First-principles data

compound & system & functional & remark & distance from the Hf solute to the nearest Ru atom [Å] & distance from the Hf solute to the nearest Cu atom [Å] & net atomic charge of the Hf solute (Bader) [e] & hafnium solute atomic volume from Voronoi analysis [Å³] \\
\hline
Hf-segregated Cu(111)/Ru(0001) coincidence interface & most stable site, one solute atom per 0.72 nm², matched at 13:12 surface cells, rotated by 16.1°, Ru strained by -2.7% and -2.7% & r2SCAN & an idealized interface, with no sites tried inside the Ru & 2.42 & 2.63 & 1.57 & 14.0 \\